Simulation summary

[HSE] 4H-silicon carbide (space group #186), Cr dopant on a C site (Cr(C)), lattice site of multiplicity 2 and Wyckoff letter a, bonded to 4 Si, bond lengths averaging 1.89 Å: distance from the Cr atom to its nearest neighbour, C (charge +3) = 2.12 Å, displacement of the Cr atom from the lattice site (charge +3) = 1.32 Å, distance from the Cr atom to its nearest neighbour, C (charge +2) = 2.13 Å, displacement of the Cr atom from the lattice site (charge +2) = 1.34 Å, distance from the Cr atom to its nearest neighbour, C (charge +1) = 2.14 Å, displacement of the Cr atom from the lattice site (charge +1) = 1.32 Å